Meep, on r2SCAN+rVV10 with the gap of G0W0 from r2SCAN run on PbSnO3 (lead metastannate) (R-3, #148), gap: G0W0, wavelength: 193, period: 100, width: 30, height: 150 finished: wire-grid extinction ratio (ER) at λ = 193 nm = 44.1 dB, transmittance of the wire-grid polariser at a wavelength of 193 nm = 27 %
Meep, on r2SCAN with the gap of HSE06 run on NiHoSrH5 (P21/c, #14) finished: wire-grid extinction ratio (ER) at λ = 193 nm = 33.1 dB, transmittance of the wire-grid polariser at a wavelength of 193 nm = 30 %
Meep, on r2SCAN+rVV10 with the gap of HSE06 run on trigonal GST147 finished: wire-grid extinction ratio (ER) at λ = 193 nm = 11.1 dB, transmittance of the wire-grid polariser at a wavelength of 193 nm = 23 %
Meep, on r2SCAN with the gap of G0W0 from r2SCAN run on CaSrSbI (R3m, #160), gap: G0W0, wavelength: 193, period: 100, width: 30, height: 150 finished: wire-grid extinction ratio (ER) at λ = 193 nm = 26.9 dB, transmittance of the wire-grid polariser at a wavelength of 193 nm = 28 %
Meep, on r2SCAN with the gap of HSE06 run on PbHfO3 (R3c) finished: wire-grid extinction ratio (ER) at λ = 193 nm = 34.2 dB, transmittance of the wire-grid polariser at a wavelength of 193 nm = 18 %
Meep, on r2SCAN run on tetragonal yttrium dicarbide finished: wire-grid extinction ratio (ER) at λ = 193 nm = 17.6 dB, transmittance of the wire-grid polariser at a wavelength of 193 nm = 40 %
Meep, on r2SCAN with the gap of HSE06 run on SnLi2Se2Cl2 (R-3m, #166) finished: wire-grid extinction ratio (ER) at λ = 193 nm = 31.4 dB, transmittance of the wire-grid polariser at a wavelength of 193 nm = 28 %
Meep, on r2SCAN run on LaC2 (lanthanum carbide) (Immm, #71) finished: wire-grid extinction ratio (ER) at λ = 193 nm = 28.9 dB, transmittance of the wire-grid polariser at a wavelength of 193 nm = 27 %
Meep, on r2SCAN with the gap of HSE06 run on PtPdLa2O5 (P2/m, #10) finished: wire-grid extinction ratio (ER) at λ = 193 nm = 35.0 dB, transmittance of the wire-grid polariser at a wavelength of 193 nm = 28 %
Meep, on r2SCAN run on epsilon-trinickel nitride finished: wire-grid extinction ratio (ER) at λ = 193 nm = 10.2 dB, transmittance of the wire-grid polariser at a wavelength of 193 nm = 22 %
Meep, on r2SCAN with the gap of G0W0 from r2SCAN run on Pd2OCl2 (palladium(II) oxide chloride) (I41/amd, #141), gap: G0W0, wavelength: 193, period: 100, width: 30, height: 150 finished: wire-grid extinction ratio (ER) at λ = 193 nm = 31.7 dB, transmittance of the wire-grid polariser at a wavelength of 193 nm = 28 %
Meep, on r2SCAN run on AgCu7 (Fm-3m, #225) finished: wire-grid extinction ratio (ER) at λ = 193 nm = 8.8 dB, transmittance of the wire-grid polariser at a wavelength of 193 nm = 22 %
an index that was given by hand run on wurtzite InN (P63mc), gap: HSE06, wavelength: 193, period: 100, width: 30, height: 150 (remark: with an index that was given by hand) finished: wire-grid extinction ratio (ER) at λ = 193 nm = 56.4 dB, transmittance of the wire-grid polariser at a wavelength of 193 nm = 28 %, optical constant n of the film at a wavelength of 193 nm = 2.21, film extinction coefficient at 193 nm = 1.19
Meep, on r2SCAN with the gap of HSE06 run on Au2MgO4 (P21/c, #14) finished: wire-grid extinction ratio (ER) at λ = 193 nm = 40.4 dB, transmittance of the wire-grid polariser at a wavelength of 193 nm = 27 %